Computed values

At the r²SCAN level, NbPt9Al2 [P4/mmm] shows an interband contribution to ε2 at 3 eV of 21 and an interband contribution to ε2 at 5 eV of 6.7.

At the r2SCAN+rVV10 level, Ba4AuSe3 [Pm-3m] shows a PDOS(EF) of barium 5d orbitals per eV per atom of Ba of 0.43, a PDOS(EF) of gold 5d orbitals per eV per atom of Au of 0.022 and a PDOS(EF) of selenium 4p orbitals per eV per atom of Se of 0.029.

At the r²SCAN level, BaRh2SnGe [I4mm] (remark: metallic, and in good metals electrons carry most of the heat) shows a Pugh's ratio B/G of 1.69, a longitudinal wave velocity of 3.82 km/s, a transverse wave speed cT of 2.20 km/s, an average sound speed v_avg of 2.44 km/s, a Debye temp. of 256 K and a minimum lattice thermal conductivity κ_min of 0.57 W m⁻¹ K⁻¹.

At the r²SCAN level, Co2Ni5Ir [Immm] shows a formation enthalpy of 0.1 eV/atom.

At the r²SCAN level, Sr3Ir4Al4 [I-43m] shows an average Bader volume per Sr atom of 19.1 Å^3, an average Bader volume per Ir atom of 34.0 Å^3 and an average Bader volume per Al atom of 10.1 Å^3.

According to r²SCAN, Sr3ScSn6 [R-3c] has a volume of 30 Å³/atom.

At the r²SCAN level, La3Ag2Al4 [C2/m] shows a 5d orbital population per La atom (occupied states) of 2.2, a normalized first moment of the occupied La 5d projected density of states about EF of -2.20 eV, a 4f orbital population per La atom (occupied states) of 0.1, a normalized first moment of the occupied La 4f projected density of states about EF of -1.58 eV, a 4d orbital population per Ag atom (occupied states) of 9.7 and a normalized first moment of the occupied Ag 4d projected density of states about EF of -5.32 eV.

At the r²SCAN level, AgBSe2 [C2/c] shows a minimum B–Se interatomic distance of 2.06 Å and a minimum Ag–Se interatomic distance of 2.80 Å.

At the r²SCAN level, Ti5Co6Al [Immm] shows a mean net atomic charge of Ti from Bader analysis of 1.35 e, a mean net atomic charge of Co from Bader analysis of -1.36 e and a mean net atomic charge of Al from Bader analysis of 1.42 e.

At the r²SCAN level, Hf2Pd4Cu3 [C2/m] shows an unscreened plasma frequency of 3.64 eV, a √⟨v_F²⟩ of 4.16 ×10⁵ m/s, a product of electrical resistivity ρ and carrier mean free path λ of 16.8 ×10⁻¹⁶ Ω m², a lowest plasma frequency ωp of 2.97 eV, a highest plasma frequency ωp in any direction of 4.30 eV and a product of bulk resistivity and mean free path (ρ0λ) along the optimal axis of 12.3 ×10⁻¹⁶ Ω m².

At the r2SCAN+rVV10 level, AgAsSe [Pnma] shows a R(450 nm) of 37 %, a R(550 nm) of 35 %, a R(633 nm) of 33 % and a R(650 nm) of 33 %.

According to r²SCAN, ScInF4 [C2/c] has an electron DOS effective mass of 4.0 m₀, a NC (300 K) of 2e+20 cm^-3, an energy separation to the next conduction band of 0.15 eV, a hole eff. mass of 1.1 m₀, a hole density-of-states effective mass of 1.4 m₀ and an effective density of states at the valence band edge at room temperature of 4.2e+19 cm^-3.

According to r²SCAN, Ti3Cu3N [Fd-3m] has a d ln μ/d ln V of the magnetic moment μ of 7.64 and a K of 176 GPa.

At the r²SCAN level, La15MgIn4 [P4/mmm] shows a magnetization of 0.040 T and a spin polarisation P(EF) of 11 %.

According to r2SCAN+rVV10, InGeBr3 [Cmcm] has a minimum Ge–Br interatomic distance of 2.78 Å and a minimum In–Br interatomic distance of 3.24 Å.

At the r²SCAN level, Y2IrCu3Ge4 [P-4m2] shows an interband contribution to ε2 at 0.5 eV of 70, an interband contribution to ε2 at 0.75 eV of 50, an interband contribution to ε2 at 1 eV of 34, an interband contribution to ε2 at 1.25 eV of 24, an interband contribution to ε2 at 1.5 eV of 19 and an interband contribution to ε2 at 2 eV of 15.

According to r2SCAN+U, cubic Ni3B7O13Cl boracite has a 3p orbital population per Cl atom (occupied states) of 5.7 and an occupied Cl 3p band centre relative to the VBM of -1.10 eV.

At the r2SCAN+rVV10 level, Ba2BiSe4 [Pbam] shows a 5p orbital population per Ba atom (occupied states) of 6.0, a normalized first moment of the occupied Ba 5p projected density of states about EF of -12.13 eV, a 6s orbital population per Bi atom (occupied states) of 1.9, a normalized first moment of the occupied Bi 6s projected density of states about EF of -10.31 eV, a 6p orbital population per Bi atom (occupied states) of 2.3 and a 4p orbital population per Se atom (occupied states) of 5.0.

According to r²SCAN, LaCu2Zn [Pnma] has a CIELAB lightness L* of 82, an a* coordinate in CIELAB color space of -1, a CIELAB yellow-blue coordinate b* of 4 and a C* (CIELAB color) of 4.

According to HSE, CaLuAgS3 [C2/m] has a calculated smallest direct band-gap energy Eg,dir of 1.71 eV and a calculated energy gap including spin-orbit interaction of 1.65 eV.

At the r²SCAN level, Mg3IrBi [Pmma] shows a CIELAB lightness L* of 76, an a* coordinate in CIELAB color space of 0.00, a CIELAB yellow-blue coordinate b* of 2 and a C* (CIELAB color) of 2.

At the r2SCAN+U level, MgVF4 [Cmmm] shows a rigidity modulus of 41.0 GPa, an elastic modulus of 109 GPa, a Poisson's ratio ν of 0.33, a crystal density of 3.58 g cm⁻³, a K of 106 GPa and an elastic anisotropy index Aᵁ of 2.8.

At the r2SCAN+rVV10 level, CsLiTiCl6 [P312] shows an in-plane (ab) hole effective mass of 7.0 m₀ and a hole effective mass along [001] of 41 m₀.

At the r²SCAN level, YRh2Al3 [P6/mmm] shows a 4d orbital population per Y atom (occupied states) of 1.9, a normalized first moment of the occupied Y 4d projected density of states about EF of -2.13 eV, a 4d orbital population per Rh atom (occupied states) of 8.5, a normalized first moment of the occupied Rh 4d projected density of states about EF of -2.72 eV, a 3p orbital population per Al atom (occupied states) of 2.2 and a normalized first moment of the occupied Al 3p projected density of states about EF of -3.51 eV.